## ordered In0.4Ga0.2Al0.4P [Cm, No. 8], -2% biaxial strain in the (001) plane
MACE-MPA-0 (machine-learned potential) results
average volume per atom: 22.5 Å3/atom

## TaV2N3 [I4/mmm, No. 139]
GGA-PBEsol results
average volume per atom: 9.3 Å3/atom

## Pb3ZrTi2O9 [P4mm, No. 99]
r²SCAN results
remark: doubtful: it relaxed to a cell whose proportions differ from the given one's by over 8%
average volume per atom: 13.5 Å3/atom

## ordered In0.4Al0.6As [R3m, No. 160], +2% biaxial strain in the (0001) plane
LAK results
average volume per atom: 26.8 Å3/atom